Computed values

Formula	Case	Theory	Remark	Fermi level position above the Si<sub>0.75</sub>Ge<sub>0.25</sub> VBM where the stable charge state changes between +2 and 0 [eV]	Fermi level position above the Si<sub>0.75</sub>Ge<sub>0.25</sub> VBM where the stable charge state changes between +1 and 0 [eV]
O vacancy with added H and F near the interface of SiO2 on Si0.75Ge0.25(001) strained to Si	z = 0.3 Å into Si<sub>0.75</sub>Ge<sub>0.25</sub>, with z = 0 at interface 1	HSE06	one site in one model; one charge is only metastable; this method missed its lab check	-0.68	-1.87